At the DFT-r2SCAN level, TaVMo2B4 (space group Pm, #6) shows a bulk modulus of 307 GPa.

According to DFT-r2SCAN, ZrPtSi (space group Pnma) has a computed band gap of 0.00 eV.

At the DFT-r2SCAN level, the (110) surface of orthorhombic Ag2SO4 (space group Fddd) shows a surface energy of 0.35 J/m².

At the DFT-r2SCAN level, CaZr2C2O (space group P4/nmm, #129) shows a shear modulus of 134 GPa and a Young's modulus of 321 GPa.

At the DFT-r2SCAN level, thallium hexafluorosilicate (space group P63mc, #186) shows a bulk modulus of 29 GPa.

According to the study of a defect (r2SCAN, along one configuration coordinate), selenium-site arsenic in SrCuMgGaSe4 (space group I-4, #82) has a room-temperature width of the acceptor's emission band of 0.32 eV and a defect's Huang-Rhys factor of 17.7.

According to r2SCAN+rVV10, kesterite Ag2CdSnS4 has a density of 4.93 g/cm³, an energy above competing phases of 7 meV/atom and a cohesive energy of 3.37 eV/atom. Experiment gives Ag2CdSnS4 (orthorhombic) a density of 4.9521 g/cm³ (X-ray density).

According to DFT-HSE06, Bi12RhTa2IO28 (space group P1, #1) has a formation energy of -1.30 eV per atom.

According to DFT-r2SCAN, CuSc16Ti14N28 (space group P2/m, #10) has a computed band gap of 0.00 eV.

At the DFT-r2SCAN level, NaBaB6Se (space group C2221, #20) shows a volume of 14.8 Å³ per atom.

At the r2SCAN+rVV10 level, LiY2AgTe4 (space group P2/m, #10) shows a volume of 28.3 Å³ per atom.

According to DD-RSH-CAM with spin-orbit coupling, LuBeAlO4 (space group Pnma, #62) has a computed band gap of 8.46 eV.

At the r2SCAN+U level, a neutral O vacancy in Mg2HfTiO6 (space group R3) shows a change of the net moment by a vacancy of 0.00 μB.

At the DFT-r2SCAN level, In2Zr6P3S6 (space group C2/m, #12) shows a formation energy of -1.49 eV per atom.

According to DFT-r2SCAN, LuCuSe2 (space group P3m1, #156) has a density of 7.38 g/cm³, an energy above competing phases of 16 meV/atom and a cohesive energy of 4.67 eV/atom. In the lab, LuCuSe2 (trigonal, P-3) shows a density of 7.35 g/cm³ (X-ray).

At the DFT-r2SCAN level, interstitial hydrogen in Sc4Zr2Ti3Al19 (space group Pmmm, #47) shows a binding energy of one added H atom of 0.11 eV, a volume that one added H atom takes up of 1.0 Å³ and a change of the cell's net moment with one H atom added of -1.45 μB.

At the HSE06+D3 level, Bi3Sc3Mo2Se13 (space group P312, #149) shows a net magnetic moment of 0.00 μB per atom.

At the DFT-HSE06 level, Sr3SnTe4 (space group R3m) shows a computed band gap of 1.18 eV.

At the HSEsol level, Ba2BiRhO5 (space group Cmcm, #63) shows a computed band gap of 1.02 eV.

According to RPBE, B20 cobalt monogermanide(110) (space group P213, #198) (slab: large) has an adsorption energy of H by RPBE of -0.09 eV, an adsorption energy of S by RPBE of -0.97 eV and an adsorption energy of H less that of S by RPBE of 0.88 eV.

At the DFT-HSE06 level, CdTeI6 (space group R-3) shows a computed least direct gap of 2.01 eV and a computed band gap with spin-orbit coupling of 1.60 eV.

According to DFT-r2SCAN, SrPdO3 (space group C2/c, #15) has a formation energy of -1.63 eV per atom.

At the DFT-r2SCAN level, RaAl4 (space group I4/mmm, #139) shows a root-mean-square Fermi velocity of 7.29 10⁵ m/s, a plasma frequency along a of 4.19 eV, a plasma frequency along b of 4.19 eV and a plasma frequency along c of 2.07 eV.

At the DFT-r2SCAN level, Li3La8CuNb4O24 (space group P-1, #2) shows a formation energy of -3.23 eV per atom.